wurtzite AlN (space group P63mc), Be replacing Al paired with Sc replacing Al (BeAl–ScAl), charge 0, spin 1/2, about C1 symmetry, nucleus: N with 4 Al at 1.89 to 1.90 Å, 2.88 Å from the atom with the most spin / PBEsol on HSE06 geometries / ¹⁴N Fermi contact hyperfine constant 2.67 MHz / ¹⁴N dipolar HFCC A_dip (A∥ = A_iso + 2A_dip) 3.07 MHz / ¹⁴N nuclear quadrupole coupling constant 0.31 MHz / spin-up minus spin-down electron count in the atom's Voronoi cell 0.058 electrons
wurtzite GaN (space group P63mc), F on N's site next to Fe on Ga's site, charge +2, spin 5/2, about Cs symmetry, nucleus: N with 1 Fe at 1.92 Å and 3 Ga at 1.95 to 1.97 Å, 1.92 Å from the atom with the most spin / DD-PBE0 on HSE06 geometries / ¹⁴N Fermi contact hyperfine constant 4.45 MHz / ¹⁴N dipolar HFCC A_dip (A∥ = A_iso + 2A_dip) 0.94 MHz / ¹⁴N nuclear quadrupole coupling constant -0.65 MHz / spin-up minus spin-down electron count in the atom's Voronoi cell 0.204 electrons